Calculated properties

We ran HSE06 hybrid DFT on Ca$_{2}$Mg$_{2}$AsS$_{2}$Cl (space group Imm2, no. 44) (remark: without LO-TO splitting) and found that its maximum zone-center phonon frequency (no LO-TO splitting) is 312 1/cm.
When TiSi$_{3}$C$_{4}$ (space group Amm2, no. 38) is calculated with DFT (PBEsol) (remark: without LO-TO splitting), the maximum zone-center phonon frequency (no LO-TO splitting) is 806 1/cm.